{"formula": "monoclinic ZnBi2O4", "sg": "C2/m, monoclinic", "case": "(010)-oriented surface, film 8.5 angstroms in thickness", "xc": "HSE12s+SOC", "remark": "doubtful: it includes the strain energy of another functional's geometry", "surface energy [J/m2]": 0.54}
{"formula": "monoclinic Cs2TaBr2I4", "sg": "C2/m, monoclinic", "case": "(110)-oriented surface, film 6.4 angstroms in thickness", "xc": "HSE06", "remark": "doubtful: it includes the strain energy of another functional's geometry", "surface energy [J/m2]": 0.04}
{"formula": "monoclinic FePd6Zn5", "sg": "C2/m, monoclinic", "case": "(100)-oriented surface, film 13.0 angstroms in thickness", "xc": "optB88-vdW", "remark": "doubtful: it includes the strain energy of another functional's geometry", "surface energy [J/m2]": 1.49}
{"formula": "orthorhombic RuNiCu", "sg": "Imm2, orthorhombic", "case": "(010)-oriented surface, film 3.6 angstroms in thickness", "xc": "MACE-MPA-0 (machine-learned potential)", "surface energy [J/m2]": 1.80}
{"formula": "orthorhombic CsCu5Se3", "sg": "Pmma, orthorhombic", "case": "(100)-oriented surface, film 5.0 angstroms in thickness", "xc": "PBEsol", "surface energy [J/m2]": 0.48}
{"formula": "tetragonal V3Al", "sg": "P4/mmm, tetragonal", "case": "(110)-oriented surface, film 8.6 angstroms in thickness", "xc": "PBEsol", "surface energy [J/m2]": 2.52}
{"formula": "rhombohedral AgInSe2", "sg": "R-3m, rhombohedral", "case": "(11-20)-oriented surface, film 3.9 angstroms in thickness", "xc": "PET-OMat-S (machine-learned potential)", "surface energy [J/m2]": 0.05}
{"formula": "YLuS3", "sg": "Cmcm", "case": "(110) surface, 14.3 Å film", "xc": "HSE06", "surface energy [J/m2]": 1.02}
{"formula": "La6AlTe2", "sg": "P-62m", "case": "(10-10) surface, 7.5 Å film", "xc": "r2SCAN", "surface energy [J/m2]": 0.70}
{"formula": "tetragonal Pd4As", "sg": "P-42_1c, tetragonal", "case": "(001)-oriented surface, film 11.3 angstroms in thickness", "xc": "LDA", "remark": "doubtful: it includes the strain energy of another functional's geometry", "surface energy [J/m2]": 1.87}
{"formula": "tetragonal Sc5PtAu4", "sg": "P4/mmm, tetragonal", "case": "(110)-oriented surface, film 7.1 angstroms in thickness", "xc": "PET-OMat-S (machine-learned potential)", "surface energy [J/m2]": 1.06}
{"formula": "tetragonal Ti4Pt5Zn", "sg": "P4/mmm, tetragonal", "case": "(101)-oriented surface, film 11.1 angstroms in thickness", "xc": "SevenNet-l3i5 (machine-learned potential)", "surface energy [J/m2]": 1.57}